First-principles data

Crystal; Space group; Theory; Directional harmonic mean hole mass ⟨1/mh*⟩⁻¹ [m_0]; Maximum zone-centre vibrational frequency of the computational cell [cm^-1]; Formation energy referenced to the Cm phases of InGaBP3 and InAlBP3 [meV atom⁻¹]
In2AlGaB2P6; P1; r²SCAN; 0.266; 689.6; 0.099